DFT results

- isolated system of one neutral magnesium atom and one neutral osmium atom, lowest electronic state found, head-on collision, by centre-of-mass energy: scalar-relativistic ωB97M-V (remark: not checked against measurements; lacks spin-orbit coupling, which matters here) classical turning point at 1 eV 2.044 Å, classical turning point at 3 eV 1.850 Å, classical turning point at 10 eV 1.573 Å, classical turning point at 30 eV 1.294 Å, classical turning point at 100 eV 1.016 Å